Simulation summary

Formula, Space group, Case, Method, Result
Ta3Ti2W3, Immm, -1.6% uniaxial strain along [001], GGA-PBEsol, "density of states within about 0.2 eV of the Fermi level 1.100 states/eV per atom; energy relative to the unstrained cell 2.630 meV/atom; uniaxial stress, positive in tension -2.924 GPa"
Ta4Co intermetallic, "Ibam, No. 72", -, GGA-PBEsol, density of states within about 0.2 eV of the Fermi level 0.885 states/eV per atom